Simulation summary

Compound	System	Theory	Remark	Result
free pair of neutral titanium and palladium atoms	lowest state found, referenced to the free atoms	scalar-relativistic r2SCAN	not checked against measurements; r2SCAN's free Ti atom has a configuration that isn't the lowest in CCSD(T)	interaction energy ΔE_int at 1.5 Å 6.584 eV; interaction energy ΔE_int at 1.6 Å 2.551 eV; interaction energy ΔE_int at 1.8 Å -1.281 eV; interaction energy ΔE_int at 2 Å -2.569 eV
free pair of neutral potassium and tin atoms	lowest state found, referenced to the free atoms	scalar-relativistic MP2	not checked against measurements	interaction energy ΔE_int at 0.3 Å 6553.1 eV; interaction energy ΔE_int at 0.35 Å 4420.5 eV; interaction energy ΔE_int at 0.4 Å 3106.5 eV; interaction energy ΔE_int at 0.45 Å 2258.6 eV; interaction energy ΔE_int at 0.5 Å 1690.9 eV; interaction energy ΔE_int at 0.6 Å 994.5 eV